First-principles data

ordered BeGe0.5Si0.5N2 in I-4, No. 82
functional: r2SCAN meta-GGA
density: 4.13 g/cm3
signed distance to the hull of all other phases (positive above): 7 meV atom⁻¹
cohesive energy: 5.47 eV per atom

Lu2MnS4 thiospinel
functional: r2SCAN meta-GGA
shear modulus of elasticity: 29 GPa
modulus of elasticity: 76 GPa

fcc calcium, non-spin-polarized
functional: r2SCAN meta-GGA
formation energy from the elements: 0.00 eV per atom

Bi16Sc15AsO48 in R3, No. 146
functional: r2SCANh
bandgap calculated with spin–orbit coupling (SOC): 2.77 eV
density: 7.27 g/cm3
signed distance to the hull of all other phases (positive above): 57 meV atom⁻¹

LiGe3SbTe5 in R3m, (0001) surface
functional: r2SCAN meta-GGA
surface energy: 0.28 J m-2

In2BiP in I-42d, No. 122
functional: HSE06 with spin-orbit coupling
offset of the lowest direct bandgap above the fundamental bandgap (HSE06 hybrid functional with spin–orbit interaction): 0.04 eV
Eg(HSE06) − Eg(HSE06+SOC): -0.06 eV

CaCu5-type lanthanum pentanickel
functional: r2SCAN meta-GGA
net magnetic moment μ: 0.30 μ_B/atom

melilite-type Ca2ZnSi2O7
functional: r2SCAN meta-GGA
shear modulus of elasticity: 40 GPa
modulus of elasticity: 105 GPa

ordered Mg0.2Hg0.4Cd0.4Te (001) in I-4m2, No. 119
functional: r2SCAN+rVV10
surface energy: 0.23 J m-2

ErAuAl4Si2 in R-3m, No. 166
functional: r2SCAN meta-GGA
shear modulus of elasticity: 55 GPa
modulus of elasticity: 139 GPa

wolframite-type iron(II) tungstate
functional: HSE06 hybrid DFT
computed electronic band gap: 2.36 eV

HfZr2N3 in P-3m1, No. 164
functional: r2SCAN meta-GGA
elongation of the equilibrium crystal shape: 1
flatness of the equilibrium crystal habit: 1
fraction of the Wulff shape covered by the predominant {hkl} family: 95.8 %
area-averaged γ of the equilibrium crystal shape (ECS): 1.62 J m-2
formation energy of a 5 nm nanoparticle: -1.748 eV per atom
degree of sphericity of the equilibrium crystal habit: 0.81

Li3BS3 (lithium orthothioborate) in Pnma, No. 62
functional: r2SCAN meta-GGA
formation energy from the elements: -1.18 eV per atom

Ni2Mn3O8 (100) in C2/m, No. 12
functional: the study of adsorption in HSE06+D4 (starting from r2SCAN's structures)
energy change on hydrogen adsorption using the HSE06 hybrid functional with Grimme's D4 dispersion: -0.70 eV

BiInTe in C2/m, No. 12
functional: r2SCAN+rVV10
density: 7.06 g/cm3
signed distance to the hull of all other phases (positive above): 25 meV atom⁻¹
cohesive energy: 2.82 eV per atom

Rb3Ca2F7 (001) in P42/mnm, No. 136
functional: r2SCAN meta-GGA
surface energy: 0.23 J m-2